Computed values

Q: What does DFT-r2SCAN give for the (100) surface plane of As1 Cr1 P1 [No. 12] (10.9 Å film) (remark: doubtful: it includes the strain energy of another functional's geometry)?
A: The surface energy is 1.30 J/m2.

Q: What does MACE-MPA-0 (machine-learned potential) give for the (010) surface of diaspore (HAlO2) [Pnma] (5.7 Å film)?
A: The surface energy is 1.28 J/m2.
Experimentally, HAlO2 (boehmite, Cmcm) has a mean surface energy of 0.5 J/m².

Task: estimate the DFT-r2SCAN result for the (110) surface plane of As1 Li1 Se2 [No. 12] (16.2 Å film) (remark: doubtful: the cells may differ in a second way, such as a distortion that only some of them made, so their differences needn't come from the stated change).
Answer: surface energy 0.11 J/m2

Task: estimate the optB88-vdW result for the (100) surface plane of Mg2 N4 Si1 Sn1 [No. 82] (9.4 Å film) (remark: doubtful: it includes the strain energy of another functional's geometry).
Answer: surface energy 2.95 J/m2